* tetragonal Cu4Zn3Ga in P4/mmm, (312) face: r2SCAN meta-GGA work function 4.5 eV
* orthorhombic CaAu2 in Imma, (121) face: r2SCAN+rVV10 work function 3.6 eV